First-principles data

Task: estimate the DFT-r2SCAN result for Na$_{2}$GeN$_{2}$ (I4/mmm) ((100) plane strained biaxially by -0.75%).
Answer: strain energy 0.739 meV/atom and average in-plane normal stress (+ tensile, − compressive) -0.984 GPa

Task: estimate the DFT-r2SCAN result for Ga$_{2}$Te$_{3}$ (C2/m) (remark: doubtful: it includes the strain energy of another functional's geometry).
Answer: ΔE$_{f}$ -0.31 eV per atom
Measurements on Ga2Te3 (α, F-43m) find a formation enthalpy of -239 kJ/mol, or -0.495 eV/atom.